First-principles data

Ba2LaRuO6 in R-3, fluorine at the oxygen position, 1/18 substitution by r2SCAN+D3(BJ) (remark: not the ground state; doubtful: it includes the strain energy of another functional's geometry) -> substitution energy -1.25 eV
Li4OsH6 in R-3c, cobalt at the osmium position, 1/4 substitution by vdW-DF-cx (remark: doubtful: it includes the strain energy of another functional's geometry) -> substitution energy 0.78 eV
Y6PAs5 in C2/m, Zr substituting for Y (site 1 of 2), 1 in 18 by HSE06 -> substitution energy 0.95 eV
cubic Laves phase GdIr2, hafnium at the gadolinium position, 1/8 substitution by HSE06 -> substitution energy 0.42 eV
In2GaAl3As6 in P3m1, B substituting for In (site 2 of 2), 1 in 8 by r2SCAN+rVV10 (remark: doubtful: it includes the strain energy of another functional's geometry) -> substitution energy 1.47 eV
MoNiAl10 in R-3, iron at the nickel position, 1/4 substitution by vdW-DF (remark: doubtful: it includes the strain energy of another functional's geometry) -> substitution energy -0.12 eV
Mg4Ag3Ga in P4/mmm, Sn substituting for Mg (8-fold site), 1 in 16 by r2SCAN (remark: doubtful) -> substitution energy 0.71 eV
Pd2AuCu3 in P4/mmm, Pt substituting for Pd, 1 in 8 by SevenNet-l3i5 (machine-learned potential) -> substitution energy 0.00 eV
wurtzite beryllium monoxide in P6_3mc, germanium at the beryllium position, 1/36 substitution by r2SCAN -> substitution energy 8.49 eV
SrPd12 in Immm, silver at the palladium position (site 2 of 3), 1/24 substitution by PET-OMat-S (machine-learned potential) -> substitution energy -0.19 eV
beta-indium(II) selenide in P6_3/mmc, tellurium at the selenium position, 1/16 substitution by LDA (remark: doubtful: it includes the strain energy of another functional's geometry) -> substitution energy 0.45 eV
Ti2Ag in I4/mmm, lithium at the silver position, 1/9 substitution by PBEsol -> substitution energy 0.50 eV